Task: estimate the r2SCAN+rVV10 result for As$_{2}$K$_{2}$V (Ibam, no. 72) (300 K).
Answer: phonon frequency below which 50% of the heat is carried for a grain size of 100 nm 51 cm-1 and phonon frequency below which 90% of the heat is carried for a grain size of 100 nm 274 cm-1

Task: estimate the r2SCAN meta-GGA result for Cu$_{2}$GeHgS$_{3}$Se (Cm, no. 8) (300 K).
Answer: phonon frequency below which 50% of the heat is carried for a grain size of 100 nm 36 cm-1 and phonon frequency below which 90% of the heat is carried for a grain size of 100 nm 100 cm-1

Task: estimate the r2SCAN+U result for GeMnO$_{5}$Pr (P$\bar{1}$, no. 2) (600 K).
Answer: phonon frequency below which 50% of the heat is carried for a grain size of 100 nm 68 cm-1 and phonon frequency below which 90% of the heat is carried for a grain size of 100 nm 327 cm-1

Q: What does r2SCAN meta-GGA give for Al$_{3}$B$_{6}$Co$_{20}$ (Fm$\bar{3}$m, no. 225) (600 K)?
A: The phonon frequency below which 50% of the heat is carried for a grain size of 100 nm is 86 cm-1 and the phonon frequency below which 90% of the heat is carried for a grain size of 100 nm is 187 cm-1.

Q: What does r2SCAN+U give for Co$_{2}$O$_{4}$Sr (P2$_{1}$/m, no. 11) (300 K)?
A: The phonon frequency below which 50% of the heat is carried for a grain size of 100 nm is 151 cm-1 and the phonon frequency below which 90% of the heat is carried for a grain size of 100 nm is 349 cm-1.

Q: What does r2SCAN meta-GGA give for Cu2FeGeS4 (I-42m) (at 300 K)?
A: The phonon frequency below which 50% of the heat is carried for a grain size of 100 nm is 56 cm-1 and the phonon frequency below which 90% of the heat is carried for a grain size of 100 nm is 123 cm-1.

Q: What does r2SCAN meta-GGA give for Mg$_{2}$S$_{2}$SeZn (Cmc2$_{1}$, no. 36) (300 K)?
A: The phonon frequency below which 50% of the heat is carried for a grain size of 100 nm is 69 cm-1 and the phonon frequency below which 90% of the heat is carried for a grain size of 100 nm is 166 cm-1.

Q: What does r2SCAN+rVV10 give for GeHg$_{2}$O$_{4}$ (Fddd, no. 70) (300 K)?
A: The phonon frequency below which 50% of the heat is carried for a grain size of 100 nm is 51 cm-1 and the phonon frequency below which 90% of the heat is carried for a grain size of 100 nm is 152 cm-1.

Q: What does r2SCAN+rVV10 give for Mn$_{3}$SbTe$_{3}$ (P6$_{3}$/m, no. 176) (300 K)?
A: The phonon frequency below which 50% of the heat is carried for a grain size of 100 nm is 38 cm-1 and the phonon frequency below which 90% of the heat is carried for a grain size of 100 nm is 72 cm-1.

Task: estimate the r2SCAN meta-GGA result for In$_{2}$S$_{4}$Sc (Imma, no. 74) (300 K).
Answer: phonon frequency below which 50% of the heat is carried for a grain size of 100 nm 45 cm-1 and phonon frequency below which 90% of the heat is carried for a grain size of 100 nm 174 cm-1

Q: What does r2SCAN meta-GGA give for K2Te2O5 (P21/c) (at 300 K)?
A: The phonon frequency below which 50% of the heat is carried for a grain size of 100 nm is 38 cm-1 and the phonon frequency below which 90% of the heat is carried for a grain size of 100 nm is 157 cm-1.

Task: estimate the r2SCAN+U result for CrGdO$_{3}$ (Pnma, no. 62) (600 K).
Answer: phonon frequency below which 50% of the heat is carried for a grain size of 100 nm 71 cm-1 and phonon frequency below which 90% of the heat is carried for a grain size of 100 nm 296 cm-1

Task: estimate the r2SCAN+U result for BiMn3(BO3)4 (C2) (at 300 K).
Answer: phonon frequency below which 50% of the heat is carried for a grain size of 100 nm 100 cm-1 and phonon frequency below which 90% of the heat is carried for a grain size of 100 nm 347 cm-1

Q: What does r2SCAN+rVV10 give for CdSnAsP (R3m) (at 600 K)?
A: The phonon frequency below which 50% of the heat is carried for a grain size of 100 nm is 45 cm-1 and the phonon frequency below which 90% of the heat is carried for a grain size of 100 nm is 97 cm-1.

Q: What does r2SCAN+rVV10 give for CoGeTe$_{3}$ (R$\bar{3}$, no. 148) (600 K)?
A: The phonon frequency below which 50% of the heat is carried for a grain size of 100 nm is 46 cm-1 and the phonon frequency below which 90% of the heat is carried for a grain size of 100 nm is 80 cm-1.

Task: estimate the r2SCAN meta-GGA result for Au7P10I (P-31m) (at 600 K).
Answer: phonon frequency below which 50% of the heat is carried for a grain size of 100 nm 87 cm-1 and phonon frequency below which 90% of the heat is carried for a grain size of 100 nm 258 cm-1

Task: estimate the r2SCAN meta-GGA result for AsBSi$_{2}$ (I$\bar{4}$2d, no. 122) (300 K).
Answer: phonon frequency below which 50% of the heat is carried for a grain size of 100 nm 129 cm-1 and phonon frequency below which 90% of the heat is carried for a grain size of 100 nm 271 cm-1

Q: What does r2SCAN meta-GGA give for Ba$_{3}$Hf$_{2}$O$_{9}$Ti (P$\bar{3}$m1, no. 164) (300 K)?
A: The phonon frequency below which 50% of the heat is carried for a grain size of 100 nm is 109 cm-1 and the phonon frequency below which 90% of the heat is carried for a grain size of 100 nm is 282 cm-1.

Task: estimate the r2SCAN+rVV10 result for Mg2Cd3TeS4 (I-4m2) (at 300 K).
Answer: phonon frequency below which 50% of the heat is carried for a grain size of 100 nm 59 cm-1 and phonon frequency below which 90% of the heat is carried for a grain size of 100 nm 165 cm-1

Q: What does r2SCAN+U give for F$_{4}$LiMn (P2$_{1}$/c, no. 14) (300 K)?
A: The phonon frequency below which 50% of the heat is carried for a grain size of 100 nm is 88 cm-1 and the phonon frequency below which 90% of the heat is carried for a grain size of 100 nm is 295 cm-1.

Task: estimate the r2SCAN+rVV10 result for GaInSSe$_{3}$Zn (P1, no. 1) (600 K).
Answer: phonon frequency below which 50% of the heat is carried for a grain size of 100 nm 43 cm-1 and phonon frequency below which 90% of the heat is carried for a grain size of 100 nm 75 cm-1

Q: What does r2SCAN+U give for As$_{2}$Ba$_{2}$CoO$_{8}$ (P$\bar{1}$, no. 2) (600 K)?
A: The phonon frequency below which 50% of the heat is carried for a grain size of 100 nm is 47 cm-1 and the phonon frequency below which 90% of the heat is carried for a grain size of 100 nm is 214 cm-1.

Q: What does r2SCAN+U give for LiO$_{7}$P$_{2}$V (P2$_{1}$, no. 4) (600 K)?
A: The phonon frequency below which 50% of the heat is carried for a grain size of 100 nm is 70 cm-1 and the phonon frequency below which 90% of the heat is carried for a grain size of 100 nm is 241 cm-1.

Task: estimate the r2SCAN+U result for NiO$_{4}$V (C2/m, no. 12) (600 K).
Answer: phonon frequency below which 50% of the heat is carried for a grain size of 100 nm 101 cm-1 and phonon frequency below which 90% of the heat is carried for a grain size of 100 nm 335 cm-1